Calculated properties

When Li$_4$(BH$_4$)Cl$_3$ [Cc] is calculated with r²SCAN, the atomic volume is 14.2 Å³ per atom.
When SrIn$_4$ [I4/mmm] is calculated with r²SCAN, the hyperbolic bandwidth is 0.33 eV, the CIE 1976 a,b chroma is 6, the CIE L* is 82, the red–green coordinate a* is 0.00, the b* is -6 and the minimum principal-axis plasma energy ħω_p,min is 2.58 eV.